crystal, system, functional, remark, result
"loss of one H atom from adsorbed CHCHCHCHCHCO to the Rh(111) surface, leaving CCHCHCHCHCO* and H*", -, r2SCAN+rVV10//rev-vdW-DF2, the same calculation in rev-vdW-DF2 missed its lab check; the slab's lower magnetic state isn't used, activation barrier relative to the adsorbed reactant 0.32 eV
CHOH* → CH* + OH* on Cu(111), -, RPBE//rev-vdW-DF2, -, activation barrier relative to the adsorbed reactant 1.18 eV
"loss of one I atom from adsorbed CH3I to the Mo(110) surface, leaving CH3* and I*", -, optB88-vdW//rev-vdW-DF2, the same calculation in rev-vdW-DF2 missed its lab check, "activation barrier relative to the adsorbed reactant 0.26 eV; transition-state level on the energy profile, with the gas-phase reactant as zero -1.02 eV"
dissociation of adsorbed HCN into adsorbed CN and H on Mo/N-terminated β-Mo2N(001), -, RPBE//rev-vdW-DF2, -, "activation barrier relative to the adsorbed reactant 0.28 eV; transition-state level on the energy profile, with the gas-phase reactant as zero -1.23 eV"
SiBr2(a) → SiBr(a) + Br(a) on Si-terminated C54-TiSi2(111) with 17.6 atoms/nm² of predeposited Si, A = 1.36 nm², optB88-vdW//rev-vdW-DF2, "the same calculation in rev-vdW-DF2 missed its lab check on clean surfaces' barriers; the surface itself rearranges; the layer rearranges into a lower form than its reference; the layer has a lower arrangement that the search missed; the barrier may be far too high, as the path may not begin at the reactant's lowest pose; the search may have missed a lower arrangement of the layer", activation barrier relative to the adsorbed reactant 0.69 eV; reverse barrier referenced to the products adsorbed separately 1.19 eV
the reaction SiBrCl2* → SiCl2* + Br* on Si-terminated tetragonal WSi2(112), -, RPBE//rev-vdW-DF2, the saddle is mainly another motion than the bond's breaking, activation barrier relative to the adsorbed reactant 0.53 eV
the reaction CH3NH2* → CH3NH* + H* on Si-terminated NiSi2(111), -, RPBE//rev-vdW-DF2, -, "activation barrier relative to the adsorbed reactant 0.99 eV; transition-state level on the energy profile, with the gas-phase reactant as zero 0.50 eV"
reaction Ir(MeCp)(chd)* → Ir(cyclo[CH2CHCHCHCHCH])(MeCp)* + H* on Ir(111) precovered with 3.7 NH per nm², "1.61 nm² cell, chd: 1,3-cyclohexadiene", RPBE//rev-vdW-DF2, "the barrier may be too high, as the path starts above the reactants' lowest state; the layer rearranges into a higher form than its reference, and a lower one may exist; the search may have missed a lower arrangement of the layer; the reactant is unbound in this method, so this means little", activation barrier relative to the adsorbed reactant 1.68 eV
surface reaction Ti(NH2)F3_ads → TiF3_ads + NH2_ads at the N/Ti-terminated (100) surface of TiN, -, r2SCAN+rVV10//rev-vdW-DF2, the same calculation in rev-vdW-DF2 missed its lab check, activation barrier relative to the adsorbed reactant 2.06 eV
*AlH(CH3O) → *AlH + *CH3O on the Al-terminated (110) facet of Al3Ta, -, rev-vdW-DF2, this method missed its lab check; the saddle has no imaginary mode on a rigid slab; the top lies below the separated reactants or products, activation barrier relative to the adsorbed reactant 0.59 eV
reaction Ir(Me-amd)* → Ir* + Me-amd* on Si-terminated IrSi(011) (axes b < a < c), "Me-amd: N,N'-dimethylacetamidinate", rev-vdW-DF2, this method missed its lab check, activation barrier relative to the adsorbed reactant 0.87 eV
"loss of one H atom from adsorbed CH3O to the Ru(0001) surface, leaving HCHO* and H*", -, RPBE//rev-vdW-DF2, -, activation barrier relative to the adsorbed reactant 0.81 eV
cyclo[CH(SiCl3)CHCHCHCH](ads) → Cp(ads) + SiCl3(ads) on the mixed Ru/Si-terminated (110) surface of CsCl-structured RuSi, -, optB88-vdW//rev-vdW-DF2, the same calculation in rev-vdW-DF2 missed its lab check, "activation barrier relative to the adsorbed reactant 1.69 eV; transition-state level on the energy profile, with the gas-phase reactant as zero 0.33 eV"
dissociation of adsorbed AlH2F into adsorbed AlHF and H on the Al/Rh-terminated RhAl(110) surface, -, optB88-vdW//rev-vdW-DF2, the same calculation in rev-vdW-DF2 missed its lab check, "activation barrier relative to the adsorbed reactant 0.02 eV; transition-state level on the energy profile, with the gas-phase reactant as zero -2.84 eV"
the reaction CH3CHO* → CH3CO* + H* on W(110), -, r2SCAN+rVV10//rev-vdW-DF2, the same calculation in rev-vdW-DF2 missed its lab check, "activation barrier relative to the adsorbed reactant 0.24 eV; transition-state level on the energy profile, with the gas-phase reactant as zero -2.34 eV"
dissociation of adsorbed CCHCHCHC into adsorbed CCHCHCC and H on the Al/Ni-terminated NiAl(110) surface, -, rev-vdW-DF2, this method missed its lab check; a much lower path may exist, activation barrier relative to the adsorbed reactant 2.03 eV
reaction Zr(MeCp)* → Zr(cyclo[C(CH2)CHCHCHCH])* + H* on Si-terminated ZrSi2(021) (axes c < a < b), -, r2SCAN+rVV10//rev-vdW-DF2, "the same calculation in rev-vdW-DF2 missed its lab check; the barrier may be too low, as DFT didn't follow the whole path", activation barrier relative to the adsorbed reactant 1.31 eV
the reaction CH2OH* → CHOH* + H* on Pt(111), -, r2SCAN+rVV10//rev-vdW-DF2, the same calculation in rev-vdW-DF2 missed its lab check, activation barrier relative to the adsorbed reactant 0.49 eV
the reaction Al(EtCp)(CH3)* → Al(EtCp)* + CH3* on Al/Ir-terminated IrAl(110), -, optB88-vdW//rev-vdW-DF2, "the same calculation in rev-vdW-DF2 missed its lab check; close to its periodic image, so may depend on the cell's size; a lower path, on which other bonds change too, may exist; a much lower path may exist", activation barrier relative to the adsorbed reactant 1.87 eV
the reaction Ni(CH3N(CH3)CH2CHN(CH3)CH3)Cl2* → NiCl2* + CH3N(CH3)CH2CHN(CH3)CH3* on Ni-terminated δ-Ni2Si(100) (axes b < a < c), -, rev-vdW-DF2, "this method missed its lab check; the barrier may be far too high, as the path may not begin at the reactant's lowest pose", activation barrier relative to the adsorbed reactant 0.50 eV
*CH3NH → *CH3 + *NH on the Si-terminated (10-12) facet of NbSi2, -, r2SCAN+rVV10//rev-vdW-DF2, the same calculation in rev-vdW-DF2 missed its lab check; the surface itself rearranges, activation barrier relative to the adsorbed reactant 2.40 eV
"loss of one H atom from adsorbed CH2NC(CH3)NC to the Co(0001) surface, leaving CHNC(CH3)NC* and H*", -, RPBE//rev-vdW-DF2, -, activation barrier relative to the adsorbed reactant 0.46 eV
dissociation of adsorbed SiBrCH3 into SiCH3* and Br* on Si-terminated TaSi2(10-12), -, rev-vdW-DF2, this method missed its lab check, activation barrier relative to the adsorbed reactant 0.13 eV
CH2NCH2* → CH2NCH* + H* on the Si-terminated tetragonal MoSi2(112) surface, -, r2SCAN+rVV10//rev-vdW-DF2, the same calculation in rev-vdW-DF2 missed its lab check, activation barrier relative to the adsorbed reactant 1.20 eV
the reaction N2O* → NO* + N* on Ni(111), -, r2SCAN+rVV10//rev-vdW-DF2, the same calculation in rev-vdW-DF2 missed its lab check, "activation barrier relative to the adsorbed reactant 0.63 eV; transition-state level on the energy profile, with the gas-phase reactant as zero -0.33 eV"
splitting of CHCHC* into C2H2* and C* on Al-terminated θ-CuAl2(001), -, rev-vdW-DF2, this method missed its lab check, activation barrier relative to the adsorbed reactant 1.13 eV
dissociation of adsorbed CO2 into CO* and O* on Al-terminated RuAl(100), -, optB88-vdW//rev-vdW-DF2, the same calculation in rev-vdW-DF2 missed its lab check, "activation barrier relative to the adsorbed reactant 0.84 eV; transition-state level on the energy profile, with the gas-phase reactant as zero -0.84 eV"
the reaction CH3NC(CH3)NCH* → CH2NC(CH3)NCH* + H* on Al/Co-terminated CoAl(110), -, r2SCAN+rVV10//rev-vdW-DF2, the same calculation in rev-vdW-DF2 missed its lab check; the slab's lower magnetic state isn't used, activation barrier relative to the adsorbed reactant 0.60 eV
dissociation of adsorbed SiHF2 into SiHF* and F* on Si-terminated CoSi2(111), -, r2SCAN+rVV10//rev-vdW-DF2, the same calculation in rev-vdW-DF2 missed its lab check, activation barrier relative to the adsorbed reactant 0.47 eV
the reaction SiHI3* → SiHI2* + I* on Ni/Si-terminated NiSi(111), -, optB88-vdW//rev-vdW-DF2, the same calculation in rev-vdW-DF2 missed its lab check; the saddle is mainly another motion than the bond's breaking; further bonds break past the saddle, "activation barrier relative to the adsorbed reactant 0.12 eV; transition-state level on the energy profile, with the gas-phase reactant as zero -0.74 eV"
breakdown of CCHCHCHCC already adsorbed on Al/Sc-terminated Al3Sc(111) into CCHCHCHC* and adsorbed C, -, rev-vdW-DF2, this method missed its lab check, activation barrier relative to the adsorbed reactant 0.67 eV